{"compound": "dysprosium-doped zinc blende GaN, 4.17 at.% on the cation sublattice", "system": "cell and ions relaxed to zero stress, single Ga₄₆Dy₂N₄₈ SQS cell", "method": "r2SCAN", "remark": "not checked against measurements", "lattice constant a [Å]": 4.531}